First-principles data

1. amorphous SiO2 sandwiched between W(110) electrodes with 1.8 additional O atoms/nm², model's 8 W atoms bonded to ten W and one O in the electrode in a stack: PBEsol on r2SCAN geometries (remark: atoms' shifts narrowly missed their lab check; one small model of the interface; the stack has a lower, rebuilt form) mean initial-state W 4f binding energy shift relative to the electrode-interior average 0.17 eV, min. initial-state W 4f BE shift vs. the mean BE inside the electrode -0.07 eV, W 4f ΔBE (initial state, max) vs. the electrode-interior average 0.48 eV
2. orthorhombic Hf0.5Zr0.5O2 between W(001) electrodes with 6.0 more O per nm², model's 5 W atoms bonded to six W and two O in the electrode in a stack: PBEsol on r2SCAN geometries (remark: atoms' shifts narrowly missed their lab check; one small model of the interface; the stack has a lower, rebuilt form) mean initial-state W 4f binding energy shift relative to the electrode-interior average 0.60 eV, min. initial-state W 4f BE shift vs. the mean BE inside the electrode 0.45 eV, W 4f ΔBE (initial state, max) vs. the electrode-interior average 0.77 eV